[ωB97M-V/SMD//B3LYP-D4 with 12 explicit outer waters plus a DLPNO-CCSD(T) correction found without them] reaction of [AsO2(OH)2]⁻ with H4SiO4 in water to give [AsO2(H3SiO4)(OH)]⁻ and H2O, ligand, in any protonation state: silicate (remark: not checked against measurements, and ωB97M-V/SMD's mean absolute error on binding constants is 1.8 log units): log K value for the reaction at 25 °C = -2.1